DFT results

r²SCAN gives Lu2PtN2 (I4/mmm) an E_f of -1.65 eV atom⁻¹.
r²SCAN predicts that a (103)-oriented surface of tetragonal Pd2InAl (#123) has an electron work function of 4.53 eV.
r2SCAN+U predicts that CuMgVO4 (Cmcm) has a theoretical density of 4.35 g/cc and a decomposition energy (negative if stable) of 5 meV/atom.
r²SCAN predicts that LaScPt2Ge2 (P-3m1) has a volume per atom of 20.0 A^3/atom.
AMSET without the carriers' screening of phonons (r2SCAN's bands fitted to HSE06's, with spin-orbit coupling) gives rhombohedral HgZnS2 (#160) a Fröhlich scattering fraction for electrons in the impurity-free crystal at 900 K of 96 %, a thermoelectric power factor (PF) anisotropy ratio, best/worst axis, with electron doping optimised for the best axis (AMSET, T = 900 K) of 1.2, a maximum n-type power factor along the best axis at 900 K (AMSET) of 4.2 μW/(cm K²), an n-type electrical conductivity from AMSET at a carrier density of 10¹⁹ cm⁻³ and T = 900 K of 81 S/cm and an AMSET-calculated mobility at 900 K for an electron concentration of 10¹⁹ cm⁻³ of 51 cm²/(V s).
r²SCAN predicts that schafarzikite-type zinc antimonite has a max. principal κ_L (300 K, BTE, r2SCAN) of 2.92 W/m·K.
r2SCAN, with independent particles gives tetragonal Y4Bi3Te (#139) a film extinction coefficient at 365 nm of 1.96 and a film n at 365 nm of 2.98.
r²SCAN gives a (11-3)-oriented surface of monoclinic Sr2La2Cr3MoO12 (#12) an electron work function of 4.01 eV.
r²SCAN predicts that monoclinic MnZr2Se4 (#12) (remark: without scattering by electrons or spins; metallic, and in good metals electrons carry most of the heat; the lattice part leaves out scattering by electrons, so may be too high) has a κ_ph,a (300 K, r2SCAN BTE) of 2.32 W/m·K, a κ_L along b at 300 K (r2SCAN, phonon BTE) of 3.58 W/m·K, a lattice contribution to the c-axis thermal conductivity at 300 K from Boltzmann transport theory at the r2SCAN level of 2.45 W/m·K, a Tr(κ_L)/3 of the isotopically pure material at 300 K (BTE, r2SCAN functional) of 2.79 W/m·K and a max. principal κ_L (300 K, BTE, r2SCAN) of 3.58 W/m·K.
r²SCAN predicts that a (112)-oriented surface of tetragonal MnRhZn6 (#123) has a surface energy of 1.15 J m-2.
Boltzmann equation in r2SCAN+U predicts that monoclinic AlMoO3 (#14) has a relative coherence contribution to the lattice thermal conductivity at 300 K (r2SCAN+U) of 3.08 % and a mean phonon Γ/ω (r2SCAN+U, 300 K) of 1.1 %.
r²SCAN predicts that tetragonal YMgGa3 (#119) has a volume per atom of 19.7 A^3/atom.
r2SCAN+rVV10 gives monoclinic Ba2CaRh (#12) a magnetic moment per atom of 0.00 μB per atom.
r2SCAN, for the best-conducting or the mean polarisation predicts that hexagonal ZrTiPt6 (#194) (remark: above a zero of ε1 at 0.25 eV that is too damped to count) has an energy of the first plasmon for the polarisation of highest conductivity or averaged over polarisations of 12.43 eV.
r²SCAN predicts that the (110) surface of TiW7 (Im-3m) has a surface energy of 3.37 J m-2.
r²SCAN gives orthorhombic HgZn3O4 (#31) a magnetic moment per atom of 0.00 μB per atom.